DFT results

Calculations on the VW2Cr3(110) surface (P4/mmm) (4.2 Å film) with vdW-DF-cx (remark: doubtful: it includes the strain energy of another functional's geometry) yield a surface energy γ of 3.67 J m-2.
With HISS+SOC, we obtain for a (110)-oriented slab of Au4Si (about 8 Å thick, with Cu for the outermost Au) a calculated bandgap of 0.15 eV.
Calculations on a nitrogen substitutional on oxygen (N_O) (site 3 of 3) in Lu2Ge2O7 (C2/m) (1 in 21) with WC yield a total magnetic moment per cell of 1 μ_B and a highest spin magnetic moment among all atomic sites of 0.750 μ_B.
With DFT-PBEsol, we obtain for ordered Mg0.8Cd0.2Te (R3m) a calculated max. energy gap near EF of 1.642 eV and a calculated gap between the highest occupied and lowest unoccupied levels of 1.642 eV.